compound; symmetry; method; result
CuCdZnF6; C2/c; r2SCAN+U; "copper 3d occupation number per atom 9.1; occupied Cu 3d band center relative to the valence band maximum -2.99 eV; cadmium 4d occupation number per atom 10; occupied Cd 4d band center relative to the valence band maximum -5.71 eV; zinc 3d occupation number per atom 10; occupied Zn 3d band center relative to the valence band maximum -3.33 eV"
monoclinic K2YPaS4; No. 10; r2SCAN+rVV10; "potassium 3p occupation number per atom 6.0; E_F-referenced center of mass of the occupied K 3p partial DOS -15.29 eV; yttrium 4d occupation number per atom 1.8; protactinium 6d occupation number per atom 2.5; protactinium 5f occupation number per atom 1.9; E_F-referenced center of mass of the occupied Pa 5f partial DOS -1.06 eV"
monoclinic Ca4MgIr; No. 15; r2SCAN meta-GGA; "iridium 5d occupation number per atom 8.8; E_F-referenced center of mass of the occupied Ir 5d partial DOS -2.08 eV"
monoclinic Sc3MgRh; No. 12; r2SCAN meta-GGA; "scandium 3d occupation number per atom 1.9; E_F-referenced center of mass of the occupied Sc 3d partial DOS -1.55 eV; rhodium 4d occupation number per atom 8.4; E_F-referenced center of mass of the occupied Rh 4d partial DOS -2.93 eV"
triclinic C20H24N6NiO4; No. 2; r2SCAN+rVV10; "nitrogen 2p occupation number per atom 3.3; occupied N 2p band center relative to the valence band maximum -6.28 eV; hydrogen 1s occupation number per atom 0.6; occupied H 1s band center relative to the valence band maximum -6.11 eV; nickel 3d occupation number per atom 8.6; occupied Ni 3d band center relative to the valence band maximum -1.58 eV"
YScAuZn; F-43m; r2SCAN meta-GGA; "yttrium 4d occupation number per atom 2.5; E_F-referenced center of mass of the occupied Y 4d partial DOS -2.36 eV; scandium 3d occupation number per atom 1.8; E_F-referenced center of mass of the occupied Sc 3d partial DOS -1.89 eV; gold 5d occupation number per atom 9.6; E_F-referenced center of mass of the occupied Au 5d partial DOS -5.13 eV"
spinel ZnGa2O4; No. 227; r2SCAN meta-GGA; "zinc 3d occupation number per atom 9.9; occupied Zn 3d band center relative to the valence band maximum -3.80 eV; gallium 4s occupation number per atom 0.5; occupied Ga 4s band center relative to the valence band maximum -5.34 eV; gallium 4p occupation number per atom 0.7; occupied Ga 4p band center relative to the valence band maximum -3.33 eV"
monazite LaCrO4; -; r2SCAN+U; "lanthanum 5d occupation number per atom 1.0; occupied La 5d band center relative to the valence band maximum -4.58 eV; lanthanum 4f occupation number per atom 0.2; occupied La 4f band center relative to the valence band maximum -3.58 eV; chromium 3d occupation number per atom 3.9; occupied Cr 3d band center relative to the valence band maximum -4.89 eV"
La2ScPd3Ge4; P-4m2; r2SCAN meta-GGA; "lanthanum 5d occupation number per atom 2.0; E_F-referenced center of mass of the occupied La 5d partial DOS -2.41 eV; lanthanum 4f occupation number per atom 0.2; E_F-referenced center of mass of the occupied La 4f partial DOS -1.58 eV; scandium 3d occupation number per atom 1.7; E_F-referenced center of mass of the occupied Sc 3d partial DOS -1.71 eV"
hexagonal YPdIn; No. 189; r2SCAN meta-GGA; "indium 5p occupation number per atom 2.3; E_F-referenced center of mass of the occupied In 5p partial DOS -2.31 eV"
orthorhombic AgAu2Zn; No. 44; r2SCAN meta-GGA; "silver 4d occupation number per atom 9.9; E_F-referenced center of mass of the occupied Ag 4d partial DOS -4.95 eV; gold 5d occupation number per atom 9.8; E_F-referenced center of mass of the occupied Au 5d partial DOS -4.66 eV; zinc 3d occupation number per atom 10; E_F-referenced center of mass of the occupied Zn 3d partial DOS -7.75 eV"
monoclinic Mg4Ag2Au3; No. 12; r2SCAN meta-GGA; "silver 4d occupation number per atom 9.9; E_F-referenced center of mass of the occupied Ag 4d partial DOS -5.34 eV; gold 5d occupation number per atom 9.8; E_F-referenced center of mass of the occupied Au 5d partial DOS -4.91 eV"